Simulation summary

Within r²SCAN, Ru vacancy (V_Ru) in amorphous Ru46W28N26 (mean of the per-site values) (remark: not checked against measurements; a learned potential made the glass; only 2 sites gave a value; sites were chosen for an easy hop of the host's atom) is found to have a vacancy migration barrier via a neighboring Ru atom of 0.90 eV.

a vacancy of Ru in amorphous Ru72B28 (mean over sites) was studied in RPBE on r2SCAN geometries (remark: not checked against measurements; a learned potential made the glass; sites were chosen for an easy hop of the host's atom), where its vacancy migration barrier via a neighboring Ru atom equals 0.71 eV.